Calculated properties

CdAlSiN$_3$ [P2$_1$, No. 4], +1.5% biaxial strain in the (100) plane by HSE06 → longest Al–neighbour distance in the first coordination sphere 1.934 Å, ε$_{zz}$ (z normal to the (100) plane) -0.999 %
Al$_2$PSb [Pmc2$_1$, No. 26] by r2SCAN → longest Al–neighbour distance in the first coordination sphere 2.663 Å
Ga$_6$AlAsSb$_6$ [Imm2, No. 44], +1% uniaxial strain along [100] by HSE06 → longest Al–neighbour distance in the first coordination sphere 2.670 Å, average Poisson strain -0.222 %
ScAlN$_2$ [Pmc2$_1$, No. 26] by PBEsol → longest Al–neighbour distance in the first coordination sphere 1.964 Å
V3Zn6Al2Ga [C2/m], -0.75% biaxial strain in the (001) plane by r2SCAN → longest Al–neighbour distance in the first coordination sphere 2.697 Å, ε$_{zz}$ (z normal to the (001) plane) 0.407 %
AlBN2 [Pc], +0.5% uniaxial strain along [001] by r²SCAN+rVV10 → longest Al–neighbour distance in the first coordination sphere 1.945 Å, average Poisson strain -0.119 %
Ni2CuAl3 [Cmmm], at 5 GPa by r2SCAN → longest Al–neighbour distance in the first coordination sphere 2.886 Å, volume change -2.831 %
Al$_2$NP [Pmn2$_1$, No. 31], at 12 GPa by r2SCAN → longest Al–neighbour distance in the first coordination sphere 1.946 Å, volume change -8.097 %
AlNbO4 [Pnc2], +2.4% uniaxial strain along [100] by HSE06 → longest Al–neighbour distance in the first coordination sphere 1.987 Å, average Poisson strain -0.579 %